Simulation summary

NbRuCu (P63/mmc, #194) | DFT-PBEsol (remark: without LO-TO splitting) | ω_max(Γ): 266 1/cm